Calculated properties

When P42/nmc tetragonal ZrO2 containing 12.5% titanium on the metal sites (epitaxially strained to the (001) plane of the polar phase at 0% biaxial strain, in its own lowest-energy orientation, single Zr28Ti4O64 SQS) is calculated with r2SCAN (remark: the same calculation in r2SCAN+rVV10 missed its lab check; the tetragonal cell is distorted, and is tetragonal only on average; linear only in small fields), the mean static permittivity (at fixed strain) is 43.8, the static permittivity normal to the film (at fixed strain, with its fourfold axis in the film's plane) is 58.4, the lowest principal static permittivity (at fixed strain) is 18.9, the middle principal static permittivity (at fixed strain) is 51.4 and the highest principal static permittivity (at fixed strain) is 61.0.
When ZrO2 in the tetragonal P42/nmc structure with Sb replacing 18.8% of the cations, charge-balanced by vacancies on 4.69% of the O sites (zero stress, one Zr26Sb6O61 special quasirandom structure (SQS)) is calculated with HSE06 (remark: the same calculation in r2SCAN+rVV10 missed its lab check; the tetragonal cell is distorted, and is tetragonal only on average), the mean static permittivity (at fixed strain) is 30.5, the lowest principal static permittivity (at fixed strain) is 24.1, the middle principal static permittivity (at fixed strain) is 32.4 and the highest principal static permittivity (at fixed strain) is 35.1.